Calculated properties

According to PBEsol, trigonal TiNi (P3̄, trigonal) has an electronic density of states near the Fermi level (within about 0.4 eV) of 1.187 states/eV per atom.
At the r2SCAN level, monoclinic Al₃Cu₆Eu₂Ba (C2/m, monoclinic) (ε_biax = +3.6% in the (010) plane, all other strains zero) shows an electronic density of states near the Fermi level (within about 0.4 eV) of 1.277 states/eV per atom, a near-E_F spin polarization of 63.67 % and a largest local spin magnetic moment μ_spin of 6.548 μB.
At the PBEsol level, MoGa2 (P6222) (+0.75% biaxial strain in the (0001) plane) shows an electronic density of states near the Fermi level (within about 0.4 eV) of 0.449 states/eV per atom, an E(ε) − E(0) of 1.896 meV/atom and an average of the two in-plane principal stresses (tension taken as positive) of 2.392 GPa.
According to HSE06, MoAl5 (R-3c) has an electronic density of states near the Fermi level (within about 0.4 eV) of 0.228 states/eV per atom and a total energy with respect to the P321 structure of 3.12 meV/atom.
According to TM, cubic Al₇Pd₃ (Im3̄m, cubic) (remark: doubtful) has an electronic density of states near the Fermi level (within about 0.4 eV) of 0.257 states/eV per atom.
At the LDA level, tetragonal TiW₃Nb₂C₆ (P4mm, tetragonal) shows an electronic density of states near the Fermi level (within about 0.4 eV) of 0.421 states/eV per atom.
At the HSE06 level, trigonal ordered Ge₀.₃₇₅Si₀.₆₂₅C (P3m1, trigonal) shows an electronic density of states near the Fermi level (within about 0.4 eV) of 0.165 states/eV per atom.
At the r2SCAN level, tetragonal Pd₉Fe₂Hf (P4/mmm, tetragonal) ((110) biaxial strain, ε = +2%) shows an electronic density of states near the Fermi level (within about 0.4 eV) of 0.623 states/eV per atom, a near-E_F spin polarization of -30.58 % and a largest local spin magnetic moment μ_spin of 3.567 μB.
According to PBEsol, Fe3CoPtNi7 (Pmm2) has an electronic density of states near the Fermi level (within about 0.4 eV) of 0.844 states/eV per atom, a near-E_F spin polarization of -54.47 % and a largest local spin magnetic moment μ_spin of 2.908 μB.
At the r2SCAN level, Cu4Ag2Al9 (C2/m) shows an electronic density of states near the Fermi level (within about 0.4 eV) of 0.302 states/eV per atom and a relative energy E_rel (reference: C2 ordering) of 3.637 meV/atom.
At the rSCAN level, tetragonal SnMgS₂ (P4/mmm, tetragonal) shows an electronic density of states near the Fermi level (within about 0.4 eV) of 0.049 states/eV per atom.
According to SOGGA, orthorhombic GaNiSe₂ (Pmm2, orthorhombic) has an electronic density of states near the Fermi level (within about 0.4 eV) of 0.628 states/eV per atom.
According to HSE06, monoclinic Ga₂AuAg₇Sb (Cm, monoclinic) has an electronic density of states near the Fermi level (within about 0.4 eV) of 0.261 states/eV per atom.
At the HSE06 level, Sr12Ag2MgIn (Cmmm) shows an electronic density of states near the Fermi level (within about 0.4 eV) of 0.764 states/eV per atom.
At the PBEsol level, Nb3PbO6 (P6322) shows an electronic density of states near the Fermi level (within about 0.4 eV) of 0.412 states/eV per atom.
According to vdW-DF2, orthorhombic Ga₂InMgBa (F222, orthorhombic) has an electronic density of states near the Fermi level (within about 0.4 eV) of 0.360 states/eV per atom.
According to PBEsol, monoclinic PdNiPt₁₀ (P2/m, monoclinic) has an electronic density of states near the Fermi level (within about 0.4 eV) of 1.172 states/eV per atom, a near-E_F spin polarization of -4.02 % and a largest local spin magnetic moment μ_spin of 0.362 μB.
According to PBEsol, trigonal Al₂TaTi₃N₂ (P3̄m1, trigonal) (0% unlike-species pairs, P3̄m1 ordering) has an electronic density of states near the Fermi level (within about 0.4 eV) of 0.391 states/eV per atom and a relative energy E_rel (reference: P3m1 ordering) of 10.88 meV/atom.
According to rMS-RPBEl, trigonal Pt₂Re₂Se₅Te₃ (P3m1, trigonal) has an electronic density of states near the Fermi level (within about 0.4 eV) of 0.530 states/eV per atom and a near-E_F spin polarization of 10.22 %.
At the r2SCAN level, monoclinic Pt₅Cr (Pm, monoclinic) (lattice parameters set to CrAu₅ values) shows an electronic density of states near the Fermi level (within about 0.4 eV) of 1.233 states/eV per atom and a largest local spin magnetic moment μ_spin of 3.358 μB.
At the r2SCAN level, Ag10AlCd (C2/m) (-1.5% biaxial strain in the (010) plane) shows an electronic density of states near the Fermi level (within about 0.4 eV) of 0.264 states/eV per atom, an E(ε) − E(0) of 3.571 meV/atom and an average of the two in-plane principal stresses (tension taken as positive) of -2.320 GPa.
At the PBEsol level, orthorhombic Al₄PdNiMn₂ (Pmmm, orthorhombic) ((001) biaxial strain, ε = +4.5%) shows an electronic density of states near the Fermi level (within about 0.4 eV) of 0.520 states/eV per atom, a near-E_F spin polarization of -20.61 %, a largest local spin magnetic moment μ_spin of 2.343 μB, an E(ε) − E(0) of 36.02 meV/atom and an average of the two in-plane principal stresses (tension taken as positive) of 9.690 GPa.
According to HSE06, tetragonal Ni₂CrCd₅O₈ (P4/mmm, tetragonal) has an electronic density of states near the Fermi level (within about 0.4 eV) of 0.099 states/eV per atom, a near-E_F spin polarization of -46.50 % and a largest local spin magnetic moment μ_spin of 2.646 μB.
According to BEEF-vdW, trigonal Mo₃HfSe₂Te₆ (P3m1, trigonal) has an electronic density of states near the Fermi level (within about 0.4 eV) of 0.284 states/eV per atom.
At the HISS level, cubic SiTe₂ (Pa3̄, cubic) (-0.8% uniaxial strain parallel to [111]) shows an electronic density of states near the Fermi level (within about 0.4 eV) of 0.432 states/eV per atom.
According to r²SCAN+SOC, monoclinic Sc₆AsP₂Sb₃ (C2/m, monoclinic) has an electronic density of states near the Fermi level (within about 0.4 eV) of 0.199 states/eV per atom.
According to HSE06, Ni2AlIn (Pmma) has an electronic density of states near the Fermi level (within about 0.4 eV) of 0.323 states/eV per atom.
According to PBEsol, Pt10SeS7 (P1) has an electronic density of states near the Fermi level (within about 0.4 eV) of 0.309 states/eV per atom.
At the r²SCAN+SOC level, Y2TiN3 (Cmmm) shows an electronic density of states near the Fermi level (within about 0.4 eV) of 0.286 states/eV per atom.
At the WC level, monoclinic Ag₄SiCO₆ (Pm, monoclinic) shows an electronic density of states near the Fermi level (within about 0.4 eV) of 0.122 states/eV per atom.
According to HSE06+D3(BJ), trigonal ZrW₃S₇Te (P3m1, trigonal) has an electronic density of states near the Fermi level (within about 0.4 eV) of 0.106 states/eV per atom.
At the r2SCAN level, hexagonal Co₃Mo₂Si (P6₃/mmc, hexagonal) (lattice parameters set to Mn₂Co₃Si values) (remark: doubtful: two programs disagree under PBEsol) shows an electronic density of states near the Fermi level (within about 0.4 eV) of 1.179 states/eV per atom.